First-principles data

Task: estimate the r2SCAN's bands with HSE06's correction to the gap (without spin-orbit coupling) result for Sm₂O₂S (samarium oxysulfide) [P3̄m1, no. 164] (temperature: 300, carriers: holes, doping: 19) (remark: 4f levels left out).
Answer: calculated bandgap used in the calculation 3.96 eV